{"compound": "rhombohedral zinc silicon nitride", "space_group": "R3m, no. 160", "system": "(11-20) surface, 6.1 Å thick film", "method": "DFT (PBEsol)", "ionisation energy [eV]": 5.69}
{"compound": "cubic KSc3VP4", "space_group": "P-43m, no. 215", "system": "neutral missing potassium atom, 36-atom supercell, elemental reference states", "method": "DFT-LDA", "defect formation energy [eV]": 2.04}
{"compound": "monoclinic TaMnSi4", "space_group": "C2/m, no. 12", "system": "(100) surface, 7.8 Å thick film", "method": "DFT (PBEsol)", "magnetization M [μB/atom]": 0.24}
{"compound": "monoclinic InScGaN3", "space_group": "Cm, no. 8", "method": "DFT-LDA", "remark": "doubtful: it includes the strain energy of another functional's geometry", "formation energy from the elements [eV atom⁻¹]": -0.95}
{"compound": "V2SnGeH2", "space_group": "Pmm2", "method": "DFT (PBE)", "near-Fermi-level density of states (DOS, window half-width ≈ 0.4 eV) [states/eV per atom]": 0.617, "ΔE_mix vs. P-6m2 VSnH and P-6m2 VGeH [meV/atom]": 30.14}
{"compound": "orthorhombic zirconium orthogermanate", "space_group": "Cmmm, no. 65", "system": "(010) surface, 6.8 Å thick film", "method": "r2SCAN meta-GGA", "ionisation energy [eV]": 7.80}
{"compound": "Co3Pd4", "space_group": "C2/m", "system": "(100) surface, 5.2 Å film", "method": "EAM (force field)", "E_surf [J m-2]": 1.83}
{"compound": "MoWTe4", "space_group": "P-1", "system": "neutral Te vacancy (site 3 of 4), 24-atom cell, from the pure elements", "method": "r2SCAN meta-GGA", "remark": "doubtful: it includes the strain energy of another functional's geometry", "defect formation energy [eV]": 3.16}
{"compound": "CdSbSe3", "space_group": "C2/m", "method": "PBE+D4", "calculated bandgap energy [eV]": 0.44}
{"compound": "rhombohedral Si2CGe", "space_group": "R3m, no. 160", "system": "(11-20) surface, 5.2 Å thick film", "method": "PET-OMat-S (machine-learned potential)", "E_surf [J m-2]": 0.71}
{"compound": "monoclinic silver diphosphide", "space_group": "P2_1/c, no. 14", "system": "(001) surface, 7.1 Å thick film", "method": "DFT (PBE)", "remark": "doubtful: the gap is so narrow that the bands may be crossed or inverted", "calculated min. direct gap [eV]": 0.226}
{"compound": "tetragonal Co4HfZrSi4", "space_group": "P4/mmm, no. 123", "system": "silicon-site germanium (site 2 of 2), 12.5% Ge doping", "method": "SCAN", "near-Fermi-level density of states (DOS, window half-width ≈ 0.4 eV) [states/eV per atom]": 0.476}